DFT results

## a-SiO2 with a surface OH coverage of 4.1 per nm², 1-hexene adsorbed, 1.45 nm² cell
transition-state theory on rev-vdW-DF2//r2SCAN+rVV10 results
remark: not checked against measurements; one patch of a glass that a learned potential made; the slab has a lower form
k_B T² d ln k_des/dT for molecular desorption at 250 °C: 0.56 eV
log10 of the rate coefficient for molecular desorption in s⁻¹ at 150 °C: 10.7
log10 of the rate coefficient for molecular desorption in s⁻¹ at 250 °C: 12.0
log10 of the rate coefficient for molecular desorption in s⁻¹ at 350 °C: 12.8

## a-Al2O3 with a surface OH coverage of 7.2 per nm², bis(ethylbenzene)molybdenum adsorbed on a full inhibitor layer of acetic acid (bound by AcOH + OH* → C2H3O2* + H2O; 5.4 per nm²), 1.11 nm² cell
transition-state theory on r2SCAN+rVV10 results
remark: not checked against measurements; one patch of a glass that a learned potential made; the reference layer relaxed to a lower form; the slab has a lower form; with estimated vibrations
k_B T² d ln k_des/dT for molecular desorption at 250 °C: 0.68 eV
log10 of the prefactor of molecular desorption in s⁻¹ at 250 °C: 18.4
log10 of the rate coefficient for molecular desorption in s⁻¹ at 150 °C: 10.3
log10 of the rate coefficient for molecular desorption in s⁻¹ at 250 °C: 11.8
log10 of the rate coefficient for molecular desorption in s⁻¹ at 350 °C: 12.9

## a-Si3N4 surface bearing 4.3 NH2 groups and 4.3 NH groups per nm², tricarbonyl(trimethylenemethane)ruthenium adsorbed on a full inhibitor layer of pivalic acid (bound by tBuCOOH + NH2* → C5H9O2* + NH3; 3.4 per nm²), less one molecule per cell,, 1.16 nm² cell
transition-state theory on r2SCAN+rVV10 results
remark: not checked against measurements; one patch of a glass that a learned potential made; the slab has a lower form; with estimated vibrations
k_B T² d ln k_des/dT for molecular desorption at 250 °C: 0.61 eV
log10 of the prefactor of molecular desorption in s⁻¹ at 250 °C: 17.6
log10 of the rate coefficient for molecular desorption in s⁻¹ at 150 °C: 10.3
log10 of the rate coefficient for molecular desorption in s⁻¹ at 250 °C: 11.7
log10 of the rate coefficient for molecular desorption in s⁻¹ at 350 °C: 12.6

## bare Cu(111), tricarbonyl(trimethylenemethane)ruthenium adsorbed on a full inhibitor layer of trichloro(propyl)silane (bound by Si(nPr)Cl3 → SiC3H7Cl2* + Cl*; 2.0 per nm²), less one molecule per cell,, 1.48 nm² cell
transition-state theory on rev-vdW-DF2//r2SCAN+rVV10 results
remark: not checked against measurements; with estimated vibrations
k_B T² d ln k_des/dT for molecular desorption at 250 °C: 0.61 eV
log10 of the rate coefficient for molecular desorption in s⁻¹ at 150 °C: 10.4
log10 of the rate coefficient for molecular desorption in s⁻¹ at 250 °C: 11.8
log10 of the rate coefficient for molecular desorption in s⁻¹ at 350 °C: 12.7

## bare W(110), methoxo(methyl)bis(methylcyclopentadienyl)hafnium adsorbed on a full inhibitor layer of 3-hexyne (bound by hexyne → C6H9* + ½ H2; 3.4 per nm²), less one molecule per cell,, 1.48 nm² cell
transition-state theory on rev-vdW-DF2//r2SCAN+rVV10 results
remark: not checked against measurements; with estimated vibrations
k_B T² d ln k_des/dT for molecular desorption at 250 °C: 0.71 eV
log10 of the rate coefficient for molecular desorption in s⁻¹ at 150 °C: 10.2
log10 of the rate coefficient for molecular desorption in s⁻¹ at 250 °C: 11.9
log10 of the rate coefficient for molecular desorption in s⁻¹ at 350 °C: 13.0

## bare Mo(110), CF3C2H4SH adsorbed, 1.12 nm² cell
transition-state theory on optB88-vdW//r2SCAN+rVV10 results
remark: not checked against measurements
k_B T² d ln k_des/dT for molecular desorption at 250 °C: 1.61 eV
log10 of the rate coefficient for molecular desorption in s⁻¹ at 150 °C: -0.6
log10 of the rate coefficient for molecular desorption in s⁻¹ at 250 °C: 3.0
log10 of the rate coefficient for molecular desorption in s⁻¹ at 350 °C: 5.5
log10 of the rate coefficient for molecular desorption in s⁻¹ at 450 °C: 7.3

## pristine Ru(0001), HfCl4 adsorbed on a full inhibitor layer of thiophene (bound by thiophene → C4H4S*; 2.5 per nm²), 1.57 nm² cell
transition-state theory on r2SCAN+rVV10 results
remark: not checked against measurements; with estimated vibrations
k_B T² d ln k_des/dT for molecular desorption at 250 °C: 1.09 eV
log10 of the prefactor of molecular desorption in s⁻¹ at 250 °C: 17.6
log10 of the rate coefficient for molecular desorption in s⁻¹ at 150 °C: 4.6
log10 of the rate coefficient for molecular desorption in s⁻¹ at 250 °C: 7.1
log10 of the rate coefficient for molecular desorption in s⁻¹ at 350 °C: 8.8

## bare TiN(100) surface, (2,4-dimethylpentadienyl)(ethylcyclopentadienyl)ruthenium adsorbed on a full inhibitor layer of acetic acid (bound by AcOH → C2H3O2* + ½ H2; 5.6 per nm²), less one molecule per cell,, 1.78 nm² cell
transition-state theory on rev-vdW-DF2//r2SCAN+rVV10 results
remark: not checked against measurements; with estimated vibrations
k_B T² d ln k_des/dT for molecular desorption at 250 °C: 0.90 eV
log10 of the rate coefficient for molecular desorption in s⁻¹ at 150 °C: 8.2
log10 of the rate coefficient for molecular desorption in s⁻¹ at 250 °C: 10.3
log10 of the rate coefficient for molecular desorption in s⁻¹ at 350 °C: 11.6

## a-HfO2 with a surface OH coverage of 6.7 per nm², dichlorobis(cyclopentadienyl)hafnium adsorbed on a full inhibitor layer of aniline (bound by aniline + OH* → C6H6N* + H2O; 4.2 per nm²), less one molecule per cell,, 1.19 nm² cell
transition-state theory on ωB97M-V//r2SCAN+rVV10 results
remark: not checked against measurements; one patch of a glass that a learned potential made; with estimated vibrations
k_B T² d ln k_des/dT for molecular desorption at 250 °C: 0.98 eV
log10 of the rate coefficient for molecular desorption in s⁻¹ at 150 °C: 5.9
log10 of the rate coefficient for molecular desorption in s⁻¹ at 250 °C: 8.2
log10 of the rate coefficient for molecular desorption in s⁻¹ at 350 °C: 9.7

## amorphous WO3, OH coverage 4.1 nm⁻² (native WOx model), MoCl5 adsorbed on a full inhibitor layer of butanethiol (bound by BuSH + OH* → C4H9S* + H2O; 4.1 per nm²), less one molecule per cell,, 1.46 nm² cell
transition-state theory on rev-vdW-DF2//r2SCAN+rVV10 results
remark: not checked against measurements; one patch of a glass that a learned potential made; with estimated vibrations
k_B T² d ln k_des/dT for molecular desorption at 400 °C: 1.11 eV
log10 of the rate coefficient for molecular desorption in s⁻¹ at 250 °C: 6.5
log10 of the rate coefficient for molecular desorption in s⁻¹ at 400 °C: 9.0
log10 of the rate coefficient for molecular desorption in s⁻¹ at 550 °C: 10.5

## AlN(0001) fully covered by NH2 and NH3 in a 3:1 ratio, one per top Al site, bis(ethylbenzene)molybdenum adsorbed, 1.00 nm² cell
transition-state theory on rev-vdW-DF2//r2SCAN+rVV10 results
remark: not checked against measurements; a structure isn't fully relaxed; the polar slab has an unscreened field
k_B T² d ln k_des/dT for molecular desorption at 250 °C: 0.69 eV
log10 of the rate coefficient for molecular desorption in s⁻¹ at 150 °C: 9.6
log10 of the rate coefficient for molecular desorption in s⁻¹ at 250 °C: 11.2
log10 of the rate coefficient for molecular desorption in s⁻¹ at 350 °C: 12.3
log10 of the rate coefficient for molecular desorption in s⁻¹ at 450 °C: 13.0

## amorphous MoO3 with an OH density of 4.1 nm⁻², as a model of native Mo oxide, pyridine adsorbed, 1.46 nm² cell
transition-state theory on rev-vdW-DF2//r2SCAN+rVV10 results
remark: not checked against measurements; one patch of a glass that a learned potential made
k_B T² d ln k_des/dT for molecular desorption at 250 °C: 0.73 eV
log10 of the rate coefficient for molecular desorption in s⁻¹ at 150 °C: 8.7
log10 of the rate coefficient for molecular desorption in s⁻¹ at 250 °C: 10.4
log10 of the rate coefficient for molecular desorption in s⁻¹ at 350 °C: 11.5
log10 of the rate coefficient for molecular desorption in s⁻¹ at 450 °C: 12.3

## amorphous TiO2 with 4.1 OH per nm², HfCl4 adsorbed on a full inhibitor layer of bis(dimethylamino)dimethylsilane (bound by SiMe2(NMe2)2 + H* → SiC4H12N* + C2H7N; 2.0 per nm²), 1.46 nm² cell
transition-state theory on HSE06-D3(BJ)//r2SCAN+rVV10 results
remark: not checked against measurements; one patch of a glass that a learned potential made; with estimated vibrations
k_B T² d ln k_des/dT for molecular desorption at 250 °C: 1.45 eV
log10 of the rate coefficient for molecular desorption in s⁻¹ at 150 °C: 0.5
log10 of the rate coefficient for molecular desorption in s⁻¹ at 250 °C: 3.8
log10 of the rate coefficient for molecular desorption in s⁻¹ at 350 °C: 6.1